Computed values

clean (10-10) surface of GaN, surface Ga atom (bonded to 3 N, and to O of the adsorbate; 0.1 Å above the adsorbate-free surface's top heavy atom) beside reacted EtOH (split into C2H5O (on Ga) and H (on N)), adsorption density 1.01 nm⁻² | r2SCAN+rVV10 (remark: other products may be lower) | min. Ga-N bond distance: 1.94 Å | length of the longest gallium–nitrogen bond: 1.96 Å | Ga–O bond length to the adsorbate: 1.81 Å
beta-Si3N4, Ge_Si-O_i pair, charge -1, spin 1/2, about C1 symmetry, nucleus: Si with 4 N at 1.72 to 1.75 Å, 2.98 Å from the atom with the most spin | HSE06 (remark: this charge is never the stable one; the isotropic part lacks core polarization) | smallest-magnitude principal value of the ²⁹Si hyperfine tensor: 0.14 MHz | middle principal silicon-29 HFC value by magnitude: 1.89 MHz | ²⁹Si A-tensor eigenvalue of greatest magnitude: 1.92 MHz
silicon dangling bond with two Si neighbors and one O neighbor, near the interface between Si(001) and Al2O3, 0.6 Å into the Si from interface 2, the lower (001) face of Si against Al2O3, total charge 0, reaction: Si• + H2O → Si-OH + H | HISS + transition-state theory with a kT/h prefactor (remark: one path at one site in one model; the molecule starts bonded to another atom; a route with other bond changes is lower; the released atom ends up bonded, not free; an end point may not be fully relaxed; not checked against measurements) | log10 of the ZPE-corrected forward rate constant in s⁻¹ at 125 °C: -7.4 | log10 of the ZPE-corrected forward rate constant in s⁻¹ at 400 °C: 1.1
amorphous indium gallium zinc oxide with an atomic ratio of In:Ga:Zn = 1:2:1, O atom (bonded to 2 In and 2 Ga; to 2 In and 1 Ga without the defect; 1.76 Å from the defect) at interstitial H (charge -1; as a hydroxyl; nearest metals In at 2.5 Å, In at 2.6 Å, In at 2.6 Å, Ga at 2.9 Å and In at 3.0 Å) | r2SCAN (remark: such values missed their lab check; a learned potential made the glass; it may ionize in a larger cell; metals trap two of the electrons, and in HSE06 such forms are almost never as stable as charge +1; includes a lasting rearrangement of the glass; the sign means little, as η is near 1) | C_Q(¹⁷O): 2.02 MHz | asymmetry parameter η of the electric field gradient tensor: 0.96
W(110) (clean surface), reaction Hf(NMe2)4 → Hf(NMe2)3* + NMe2* (Hf(NMe2)4 = tetrakis(dimethylamido)hafnium) at a full inhibitor layer of ethanethiol (bound by EtSH → C2H5S* + ½ H2; 6.1 per nm²), less one molecule per cell,, slab cell with a surface area of 1.48 nm² | r2SCAN+rVV10 (remark: not checked against measurements; an unconfirmed saddle) | TS energy relative to separated reactants: 1.38 eV | ETS − EIS, with the adsorbed state as initial state (IS): 2.07 eV | ΔETS, inhibited minus uninhibited surface, each at its best site: 4.96 eV
bare (101) surface of anatase TiO2, reaction HfCl4 → HfCl3* + Cl* (dissociative adsorption), lateral cell area of 1.16 nm² | rev-vdW-DF2//r2SCAN+rVV10 (remark: not checked against measurements) | E_ads before reaction (negative = bound): -2.09 eV | reaction energy with the separated reactants as the zero of energy, to the product: -1.54 eV | reaction energy ΔE, separated reactants → product, at the most favorable site found: -1.69 eV
zinc-blende SiGe (space group F-43m), Co on Si's site, an ordered alloy, in its lowest form at each charge | r2SCAN (remark: not checked against measurements) | relaxation volume of the defect with charge -2, electron chemical potential at the VBM: -0.6 Å^3 | relaxation volume ΔV_rel of the -2 charge state, Fermi energy at the conduction band edge: 5.0 Å^3 | strain derivative of the defect formation energy, dE_f/dε, for biaxial tension in the (001) plane, q = -2, EF at the VBM: 4 meV/% | formation energy strain slope, uniaxial tension ∥ [110], q = -2, EF − E_VBM = 0: 2 meV/%
one W atom on free-standing monolayer 1H-MoS2 with one S vacancy in the upper face, at 2% biaxial tension | RPBE on r2SCAN+rVV10 geometries (remark: not checked against measurements) | activation energy for passing through the sheet from above, starting from the landing site: 2.47 eV | crossing barrier from the lower face to the upper face, with the landed adatom as initial state: 2.22 eV | trans-sheet penetration energy barrier measured from the deepest adsorption or binding site: 2.47 eV
gas-phase reaction Hf(NEt2)4 + H2S → Hf(NEt2)3(SH) + HNEt2 | ωB97M-V//PBE0-D3(BJ) (remark: not checked against measurements) | enthalpy change of the reaction at 298 K: -44.9 kJ/mol | reaction Gibbs free energy at 298 K and 1 bar: -56 kJ/mol | reaction Gibbs free energy at 500 K and 1 bar: -65 kJ/mol | reaction Gibbs free energy at 700 K and 1 bar: -74 kJ/mol
rutile-type IrO2 | r2SCAN+SOC + Boltzmann transport (remark: the same calculation in r2SCAN missed its lab check) | ρph along the a axis at 673 K: 38.6 μΩ cm | ρph along the c axis at 673 K: 61.7 μΩ cm | ρph,avg at 673 K (average over directions): 44.1 μΩ cm
polar o-ZrO2 co-doped on the cation sublattice with Y (6.25%) and Ta (6.25%), (001) film with εxx = εyy = +2% in the film plane, one Zr28Y2Ta2O64 SQS supercell, homogeneous reversal, former spacer layers carrying the polarization afterwards and former polar layers acting as spacers | HSE06 on r2SCAN+rVV10 geometries | calculated energy gap (at the transition state): 5.41 eV
gas-phase reaction GeCl3(OtBu) → GeCl2(OtBu) + Cl | r2SCAN-D4//PBE0-D3(BJ) | bond dissociation enthalpy (BDE) at 298 K: 366.3 kJ/mol